crystal	case	theory	remark	frozen-atom removal energy (to take neutral Hf far away with every atom frozen) [eV]
hydroxylated monoclinic HfO2(-111), with 2.3 terminal OH, 2.3 bridging OH and 2.3 H2O per nm²	recoil ejection of Hf from the surface, kick along the outward normal to the Hf atom, which has 6 Hf-O bonds to the surface and lies 2.31 Å below the highest atom, 1.31 nm² cell at 0 K	RPBE on r²SCAN geometries	not checked against measurements	22.30